HSE06 on r²SCAN geometries gives an O atom (bonded to 3 In and 1 Zn at 1.90 to 2.35 Å) in amorphous 3:1:2 indium-gallium-zinc oxide (no defects, quench #3) (remark: such values missed their lab check; a learned potential made the glass) a ¹⁷O C_Q of 1.96 MHz.

PBE0-D3(BJ)//ωB97X-D3(BJ) predicts that the dissociation of gaseous Zn(CF3) into Zn and CF3 (remark: not checked against measurements) has an energy required to break the bond at T = 0 K of 0.68 eV.

HSE06 + Boltzmann transport with a constant mean free path gives tetragonal YNi4P2 in #136 (r2SCAN lattice parameters and atomic positions) (remark: the same calculation in r2SCAN missed its lab check) a low-field ordinary Hall constant at 295 K for a field applied along the a direction (positive if hole-like) of 4.07 ×10⁻¹⁰ m³/C, a 295 K low-field ordinary Hall coefficient (B along c, electrons negative, holes positive) of 6.11 ×10⁻¹⁰ m³/C and an orientationally averaged weak-field ordinary Hall coefficient at 295 K of 4.75 ×10⁻¹⁰ m³/C.

harmonic transition-state theory on RPBE//rev-vdW-DF2 gives the reaction cyclo[CH2CH2CHCHCH]* → CpH* + H* on Ni/Si-terminated NiSi(010) (axes b < a < c) a 200 °C forward rate constant, log10(k/s⁻¹) of 7.9, a 300 °C forward rate constant, log10(k/s⁻¹) of 8.8, a 400 °C forward rate constant, log10(k/s⁻¹) of 9.4 and a log10(k_rev/s⁻¹) at 300 °C, per site at unit coverages of 6.3.

r²SCAN on r²SCAN+rVV10 geometries predicts that a C atom (in C6H15InN; bonded to 3 H and N; one of 2 alike) of reacted (3-dimethylaminopropyl)dimethylindium (split into C6H15InN (on Cu) and CH3 (on Cu)) on clean Cu(111) (θ = 1.14 nm⁻²) (remark: other products may be lower) has a C Bader charge (ground state) of 0.33 e, a q_Bader(C) with the core hole (hole charge included) of -0.80 e, a screening electrons gained by the adsorbate with the core hole (Bader count, which overstates charge transfer) of 0.52 and a range of initial-state C 1s core-level shifts among like atoms (max − min) of 0.09 eV.

r²SCAN molecular dynamics gives the recoil ejection of SiCl from the surface of Si(111):H (1 H per top Si) after H → Cl exchange at 7.8 sites/nm² (COM kick to SiCl along the outward normal, E_recoil = 8.435 eV, 3 Si-Si bonds to slab, group's Si at depth 2.06 Å from topmost atom, A_cell = 1.15 nm², T = 0 K, one run) a force on SiCl at 10.16 fs (positive back toward the surface) of 3.18 eV/Å, a force on SiCl at 21.43 fs (positive back toward the surface) of 4.51 eV/Å, a force on SiCl at 36.61 fs (positive back toward the surface) of 3.81 eV/Å, a force on SiCl at 53.55 fs (positive back toward the surface) of 1.89 eV/Å, a force on SiCl at 78.44 fs (positive back toward the surface) of 1.10 eV/Å and a force on SiCl at 106.33 fs (positive back toward the surface) of 0.57 eV/Å.

r²SCAN+rVV10 gives a surface Ru atom (bonded to 9 Ru, and to Cl and Ti of the adsorbate; 0.1 Å above the adsorbate-free surface's top heavy atom) beside the adsorbed product of the step TiCl2* → TiCl* + Cl* (earlier: TiCl4 dissociates at its bond to Cl, then the fragment gives Cl to the face) on bare Ru(0001) (coverage 0.99 per nm²) (remark: the product may have lower forms) a lower end of the Ru–Ru bond-length range of 2.63 Å, a d_max(Ru–Ru) of 2.82 Å, a substrate–adsorbate bond distance d(Ru–Cl) of 2.43 Å and a substrate–adsorbate bond distance d(Ru–Ti) of 2.54 Å.

HSE06 on r²SCAN geometries predicts that an In atom (bonded to 5 O at 2.06 to 2.30 Å) in a-InGaZnO4 (cooling rate 3 K/ps) (no defects, quench #2) (remark: such values missed their lab check, which had only other elements; a learned potential made the glass) has a ¹¹⁵In nuclear quadrupole coupling constant (C_Q) of -296 MHz.

r²SCAN+rVV10 predicts that the reaction Ge-H* + MoO2Cl2 → Ge-Cl* + MoHO2Cl (ligand's swap with surface hydrogen) on H-passivated Ge(100)-(2×1), each dimer atom bonded to one H (cell cross-section 1.28 nm² parallel to the surface) has a change in activation energy on including ZPE, with the adsorbed state as the initial state of -0.02 eV, a ZPE contribution to the saddle-point energy relative to the separated reactants of 0.00 eV, a ZPE contribution to the adsorption energy of the precursor state before reaction of 0.02 eV and a change in zero-point energy from the separated reactants to the separated products of -0.02 eV.

r²SCAN+rVV10 gives the reaction [C4H10O2Si]H* + HfCp(NMe2)3 → [C4H10O2Si]Hf(C5H5)(NMe2)2* + HNMe2 (HfCp(NMe2)3 = (cyclopentadienyl)tris(dimethylamido)hafnium) at a full inhibitor layer of butyltrihydroxysilane (bound by Si(nBu)(OH)3 + H* → SiC4H11O2* + H2O; 2.8 per nm²), less one molecule per cell, on amorphous SiO2 with 4.1 OH per nm² (1.45 nm² cell) (remark: one patch of a glass that a learned potential made; the slab has a lower form) a TS bond length of the reacting H–N pair of 1.36 Å, a TS bond length of the reacting Hf–O pair of 3.72 Å, a TS bond length of the reacting O–H pair of 1.14 Å and a TS bond length of the reacting Hf–N pair of 2.18 Å.

PBE0-D3(BJ) gives the gas-phase reaction CH3CHCHCCH → CH2CHCHCCH + H a reaction enthalpy Δ_rH at T = 298 K of 329.9 kJ mol⁻¹ and a reaction entropy change, ΔS_r, at 298 K and 1 bar of 114 J/(mol K).

HSE gives a substitutional Ti impurity at the Al site (Ti_Al) in zinc-blende AlAs a nearest-neighbor Ti-As distance (charge state +1) of 2.47 Å, a magnitude of the Ti displacement from its lattice site for defect charge +1 of 0.08 Å, a nearest-neighbor Ti-As distance (charge state -1) of 2.53 Å and a magnitude of the Ti displacement from its lattice site for defect charge -1 of 0.01 Å.